AlN(0001), with three F for every four top Al atoms, after adsorbing 4.0 HF per nm², 1.00 nm² cell
functional: rev-vdW-DF2//r2SCAN+rVV10
remark: a rebuilt layer, which a real surface needn't reach; the polar slab has an unscreened field
change in vacuum level on surface modification, aligned to the potential in the slab interior: 0.47 eV

F-covered InP(110) at a coverage of 16.3 F atoms/nm², starting from the clean surface, surface unit cell of 1.47 nm²
functional: HSE06//r2SCAN+rVV10
remark: a rebuilt layer, which a real surface needn't reach; r2SCAN+rVV10 missed its lab check on level shifts
change in vacuum level on surface modification, aligned to the potential in the slab interior: 0.84 eV

hydrogen-terminated diamond(100) (2×1), a single H on every dimer atom, after 3.0 HCl per nm² have adsorbed, surface unit cell of 1.01 nm²
functional: rev-vdW-DF2//r2SCAN+rVV10
remark: a rebuilt layer, which a real surface needn't reach; r2SCAN+rVV10 missed its lab check on level shifts
change in vacuum level on surface modification, aligned to the potential in the slab interior: 0.69 eV

initially bare (110)-oriented rutile SnO2 after a surface uptake of 3.1 × 10¹⁴ HF/cm², surface unit cell of 1.29 nm²
functional: r2SCAN+rVV10
remark: sensitive to the slab's thickness
change in vacuum level on surface modification, aligned to the potential in the slab interior: 0.15 eV